Calculated properties

## LiRuF6 (P312), +2.4% biaxial strain in the (0001) plane
MS2 results
maximum local spin moment: 2.124 Bohr magnetons